Sr7Mn7O19 (P2/m) by r²SCAN+U → theoretical density 5.48 g/cc, decomposition energy (negative if stable) 11 meV atom⁻¹
BaSnS2 (P21/c) by r²SCAN+rVV10 → theoretical density 4.55 g/cc, decomposition energy (negative if stable) 36 meV atom⁻¹, E_coh 4.46 eV atom⁻¹ [experimental value: density = 4.65 g/cm³ (monoclinic, calculated from X-ray cell)]
YPt2Si (Cmcm, no. 63) by PBE → theoretical density 11.21 g/cc, decomposition energy (negative if stable) 38 meV atom⁻¹, E_coh 6.09 eV atom⁻¹, DOS at the Fermi level 0.69 per eV per atom
Ca2Mn2AsBr5 (P-3m1, no. 164) by r²SCAN+U+rVV10 → theoretical density 3.72 g/cc, decomposition energy (negative if stable) 7 meV atom⁻¹
CoNiPd2Sn4 (P2/m, no. 10) by r2SCAN → theoretical density 9.01 g/cc, decomposition energy (negative if stable) 79 meV atom⁻¹, E_coh 4.05 eV atom⁻¹, DOS at the Fermi level 0.51 per eV per atom
Ir2BeZn (P4/mmm) by r2SCAN → theoretical density 15.60 g/cc, E_coh 5.23 eV atom⁻¹, DOS at the Fermi level 0.902 per eV per atom
Li2AuCl3 (R-3m, no. 166) by r2SCAN → theoretical density 4.44 g/cc, E_coh 3.22 eV atom⁻¹
CaBe2AsP (P2/m, no. 10) by r2SCAN → theoretical density 3.24 g/cc, decomposition energy (negative if stable) 4 meV atom⁻¹, E_coh 3.99 eV atom⁻¹
HgGaCl4 (P-1, no. 2) by rev-vdW-DF2 → theoretical density 4.17 g/cc, decomposition energy (negative if stable) -21 meV atom⁻¹
IrPt2B2 (R-3m, no. 166) by LDA → theoretical density 17.21 g/cc, DOS at the Fermi level 0.43 per eV per atom
Cs3Co2Fe3O10 (C2, no. 5) by r²SCAN+U → theoretical density 3.97 g/cc
PbZrO4 (P2/c, no. 13) by r2SCAN → theoretical density 7.64 g/cc, E_coh 5.63 eV atom⁻¹